Calculated properties

Compound  Space group  Case  lab value  Method  Remark  Result
ZrTa2N  #129  -  -  BEEF-vdW  doubtful: it includes the strain energy of another functional's geometry  formation energy -0.81 eV/atom
HfNbSi2C4  #6  1/1 superlattice  -  WC  -  calculated band gap 0.00 eV
Bi2O3  P-3m1  -  Bi2O3 (α, P21/c): Debye temperature 316 K  r2SCAN  -  elastic constant C44 46.72 GPa; Poisson's ratio (Hill average) 0.387; longitudinal speed of sound in a polycrystal 4.114 km/s; transverse speed of sound in a polycrystal 1.770 km/s; elastic Debye temperature 239.5 K
SiP  -  sheet, two layers, parallel, P over Si  -  rVV10  -  ionization energy 5.58 eV
CaCoAuGe2  #119  -  -  PBEsol  -  volume 17.8 Å³/atom
IrRhGe2  Pmc21  1 + 1 superlattice  -  PET-MAD-S 1.6 (machine-learned potential)  -  volume 15.5 Å³/atom
HfZrNi2Au2Al2  P3m1  1 + 1 superlattice  -  r2SCAN  -  calculated band gap 0.00 eV
InS  Fm-3m  -  -  r²SCAN+D3(BJ)  -  density of states within about 0.4 eV of the Fermi level 0.418 states/eV per atom
Pt2Rh2CuAl3  #47  1/1 superlattice  -  mTASK  -  density of states within about 0.4 eV of the Fermi level 0.243 states/eV per atom
AlGaSnBi2  #129  1/1 superlattice  -  PBEsol+D3  -  reflectance at 589 nm 81.08 %; refractive index at 589 nm 2.064; extinction coefficient at 589 nm 5.851; refractive index at 193 nm 0.355; extinction coefficient at 193 nm 2.127
Hf4Os2Al3In3  P-6m2  1 + 1 superlattice  -  r²SCAN+SOC  -  calculated band gap 0.00 eV
Fe2CoPt  #139  -  -  PBEsol+SOC  -  net magnetic moment 1.76 μB/atom
HfZrNi2Ge4  P4mm  -  -  r²SCAN+rVV10  -  density of states within about 0.4 eV of the Fermi level 0.595 states/eV per atom
BaGaSb  #156  -  -  SevenNet-0+D3(BJ) (machine-learned potential)  doubtful: it relaxed to a cell whose proportions differ from the given one's by over 8%  formation energy -0.72 eV/atom
KAuAl2O4  #187  1/1 superlattice  -  MACE-MPA-0 (machine-learned potential)  -  volume 11.6 Å³/atom
W4BC  #13  1/1 superlattice  -  OFR2  -  density of states within about 0.4 eV of the Fermi level 0.442 states/eV per atom
VCuAl  P4/nmm  -  -  OFR2  -  calculated band gap 0.00 eV
ZrRu2SiGe  #123  1/1 superlattice  -  PET-OMAD-S (machine-learned potential)  -  shear modulus (Hill average) 64.12 GPa; Young's modulus (Hill average) 172.0 GPa; Poisson's ratio (Hill average) 0.341; longitudinal speed of sound in a polycrystal 5.656 km/s; transverse speed of sound in a polycrystal 2.779 km/s; elastic Debye temperature 370.5 K
MgAlGaSe4  #3  2/2 superlattice  -  HSE06  -  density 4.086 g/cm³; mean distance to the nearest neighbour 2.437 Å; lattice constant a 5.470 Å; lattice constant b 10.94 Å; lattice constant c 5.935 Å; β of the conventional cell 90.00 °
SnPbSb2O4ICl  #8  2/2 superlattice  -  LDA  doubtful: it includes the strain energy of another functional's geometry  formation energy -1.28 eV/atom
La2CuAuIn2Ga4  #25  2/2 superlattice  -  r2SCAN  -  mean distance from Au to its 5 nearest neighbours 2.643 Å
CeAuSi  #186  -  -  PBEsol  -  net magnetic moment 0.28 μB/atom
Cs6TeSe5  P31m  -  -  N12-SX  -  median energy of the optical transitions 7.074 eV
VWO4  #11  4/4 superlattice  -  HSE06  -  spin polarisation near the Fermi level 51.88 %; largest spin moment on one atom 1.300 μB
InSH  #6  -  -  LDA  -  volume 20.4 Å³/atom
SrCaAg2AsP  #156  1/1 superlattice  -  r2SCAN  -  elastic Debye temperature 300.8 K
Te2As2S  -  freestanding sheet  -  HSE06+D3  -  calculated smallest direct gap 1.457 eV
SnSeS  P3m1  2 + 2 superlattice  -  PBEsol+D3  doubtful: it relaxed to a cell whose proportions differ from the given one's by over 8%  volume 23.3 Å³/atom
L12 Pt3Ag  Pm-3m  -  -  PBEsol  -  density of states within about 0.4 eV of the Fermi level 0.879 states/eV per atom
galena (PbS)  #225  -  shear modulus 32.6 GPa (galena, isotropic mean value for mineral), Young's modulus 70.2 GPa (300 K, ultrasonic pulse-echo), C11 127 GPa (rock salt, 300 K), C12 28.9 GPa (galena, 298 K), C44 24.8 GPa (cubic), Poisson's ratio 0.28 (300 K, ultrasonic pulse-echo)  PBEsol  -  shear modulus (Hill average) 33.26 GPa; Young's modulus (Hill average) 84.31 GPa; elastic constant C11 149.5 GPa; elastic constant C12 15.96 GPa; elastic constant C44 20.02 GPa; Poisson's ratio (Hill average) 0.268
VPdAu  #47  1/1 superlattice  -  r2SCAN  -  formation energy -0.16 eV/atom
FeCoSi  Pnma  -  -  optPBE-vdW  doubtful: it includes the strain energy of another functional's geometry  formation energy -0.30 eV/atom